Simulation summary

| formula | symmetry | case | theory | remark | result |
|---|---|---|---|---|---|
| Zn$_2$HgCdSe$_4$ | Pm, #6 | Al-for-Hg substitution, 1 in 4 | DFT-r2SCAN | - | lattice constant a 6.913 Å; lattice constant b 4.153 Å; lattice constant c 7.166 Å; mean distance from the doped site to its 4 nearest neighbours 2.413 Å; change in volume per atom -0.445 % |
| thortveitite-type Mn$_2$P$_2$O$_7$ | C2/m, #12 | - | DFT-r2SCAN | not the ground state | largest spin moment on one atom 4.408 μB |